Computed values

When HfZnGa5P7 (C222) is calculated with DFT (r2SCAN), the density is 4.58 g/cm³ and the energy above competing phases is 111 meV/atom. When Na$_{10}$TaGaP$_6$ (Pc) is calculated with DFT (r2SCAN), the density is 2.84 g/cm³, the energy above competing phases is -6 meV/atom and the cohesive energy is 2.93 eV/atom. We ran r2SCAN+rVV10 on tellurium (R$\bar{3}$m) and found that its density is 6.66 g/cm³, its cohesive energy is 2.43 eV/atom and its states at Fermi level is 0.539 per eV per atom. When Te (P3121) is measured, the cohesive energy is 46 kcal/mol (0 K). When Te (rhombic) is measured, the density is 6.24 g/cm³ (293 K). When TiNb$_5$C$_4$ (C2/m) is calculated with DFT (r2SCAN), the density is 7.23 g/cm³, the energy above competing phases is 46 meV/atom, the cohesive energy is 7.37 eV/atom and the states at Fermi level is 0.38 per eV per atom. When CaSc22TcSe24S24 (P1) is calculated with DFT (r2SCAN), the density is 4.04 g/cm³ and the energy above competing phases is 97 meV/atom. We ran DFT (r2SCAN) on O6 Rb3 Sc1 Te1 (R-3c, rhombohedral) and found that its density is 4.52 g/cm³, its energy above competing phases is 7 meV/atom and its cohesive energy is 4.40 eV/atom. When double perovskite Sr$_2$NdTaO$_6$ is calculated with DFT (r2SCAN), the density is 6.70 g/cm³ and the energy above competing phases is -7 meV/atom. When Co2BeAl (Fm-3m) is calculated with DFT (r2SCAN), the density is 6.39 g/cm³, the energy above competing phases is 42 meV/atom, the cohesive energy is 4.53 eV/atom and the states at Fermi level is 0.33 per eV per atom. We ran r2SCAN+rVV10 on DyY3S6 (P21/m) and found that its density is 4.50 g/cm³ and its energy above competing phases is 14 meV/atom. We ran DFT (r2SCAN) on Ba$_2$Sc$_2$(B$_2$O$_5$)(BO$_3$)$_2$ (C2/c) and found that its density is 4.20 g/cm³, its energy above competing phases is 30 meV/atom and its cohesive energy is 6.72 eV/atom. When Sb$_{20}$S$_3$F$_{54}$ (P1) is calculated with r2SCAN+rVV10, the density is 4.68 g/cm³, the energy above competing phases is 22 meV/atom and the cohesive energy is 3.78 eV/atom. We ran DFT (r2SCAN) on OsIrSiP7 (P21) and found that its density is 6.57 g/cm³, its energy above competing phases is 40 meV/atom and its cohesive energy is 4.88 eV/atom. We ran DFT (r2SCAN) on ordered OsGe$_{0.25}$Si$_{0.75}$ (R3) and found that its density is 13.81 g/cm³, its energy above competing phases is 53 meV/atom and its cohesive energy is 6.54 eV/atom. When Zr$_4$AgC$_2$ (P6$_3$/mmc) is calculated with DFT (r2SCAN), the density is 6.77 g/cm³, the cohesive energy is 6.43 eV/atom and the states at Fermi level is 0.514 per eV per atom. When Sc$_3$Zr$_2$PbB$_8$Bi (P3m1) is calculated with DFT (r2SCAN), the density is 6.70 g/cm³, the cohesive energy is 6.01 eV/atom and the states at Fermi level is 0.33 per eV per atom. When Ag$_6$CuMn$_5$F$_{36}$ (P$\bar{1}$) is calculated with r2SCAN+U, the density is 4.57 g/cm³, the energy above competing phases is 8 meV/atom and the states at Fermi level is 0.34 per eV per atom. We ran DFT (r2SCAN) on CaHfN$_2$ (R$\bar{3}$m) and found that its density is 7.88 g/cm³, its energy above competing phases is -183 meV/atom and its cohesive energy is 6.32 eV/atom. We ran DFT (r2SCAN) on ScIrAl$_4$GeSi (R3m) and found that its density is 5.09 g/cm³, its energy above competing phases is 29 meV/atom, its cohesive energy is 4.85 eV/atom and its states at Fermi level is 0.27 per eV per atom. When CoRh$_2$Zn (Fm$\bar{3}$m) is calculated with OFR2, the density is 10.56 g/cm³ and the states at Fermi level is 1.04 per eV per atom. When Cm$_3$TaO$_7$ (C222$_1$) is calculated with DFT (r2SCAN), the density is 10.80 g/cm³, the energy above competing phases is -27 meV/atom and the cohesive energy is 7.05 eV/atom. We ran r2SCAN+rVV10 on Na$_3$TlLa$_4$Se$_8$ (R$\bar{3}$m) and found that its density is 5.18 g/cm³, its energy above competing phases is 17 meV/atom and its cohesive energy is 4.67 eV/atom. When AgZnAlTe3 (C2221) is calculated with r2SCAN+rVV10, the density is 5.46 g/cm³, the energy above competing phases is 8 meV/atom and the cohesive energy is 3.10 eV/atom. When MgRuSn (Cmcm) is calculated with DFT (r2SCAN), the density is 7.70 g/cm³, the cohesive energy is 3.92 eV/atom and the states at Fermi level is 0.422 per eV per atom. We ran r2SCAN+rVV10 on CsCuHfTeS2 (Cmcm) and found that its density is 5.76 g/cm³, its energy above competing phases is 46 meV/atom and its cohesive energy is 4.64 eV/atom. When Mg$_2$Ta$_2$C$_3$ (R$\bar{3}$m) is calculated with DFT-LDA, the density is 8.45 g/cm³, the energy above competing phases is 133 meV/atom and the states at Fermi level is 0.25 per eV per atom. When CsGaS$_2$-mC64 (C2/c) is calculated with DFT (r2SCAN), the density is 3.87 g/cm³, the energy above competing phases is -56 meV/atom and the cohesive energy is 3.62 eV/atom. When beta-molybdenum disilicide (spin polarisation off) is calculated with DFT (r2SCAN), the density is 6.33 g/cm³ and the cohesive energy is 5.43 eV/atom. In experiments on MoSi2 (β, CrSi2 type, P6222), the density is 6.32 g/cm³. When La$_2$Ni$_2$Br (P$\bar{6}$m2) is calculated with DFT (r2SCAN), the density is 6.43 g/cm³, the energy above competing phases is -46 meV/atom, the cohesive energy is 4.59 eV/atom and the states at Fermi level is 0.89 per eV per atom. When LaTiN$_2$ (P4/nmm) is calculated with DFT (r2SCAN), the density is 6.21 g/cm³, the cohesive energy is 6.23 eV/atom and the states at Fermi level is 0.331 per eV per atom. When Zn$_3$CoSe$_4$ (Pmc2$_1$) is calculated with DFT (r2SCAN), the density is 5.28 g/cm³, the energy above competing phases is 10 meV/atom and the cohesive energy is 3.11 eV/atom. We ran DFT (r2SCAN) on Ti$_2$NCl$_2$ MXene and found that its density is 3.81 g/cm³, its energy above competing phases is -20 meV/atom, its cohesive energy is 5.24 eV/atom and its states at Fermi level is 0.32 per eV per atom. When CuAlGe$_2$P$_4$ (I$\bar{4}$) is calculated with DFT (r2SCAN), the density is 3.84 g/cm³, the energy above competing phases is -5 meV/atom and the cohesive energy is 3.90 eV/atom.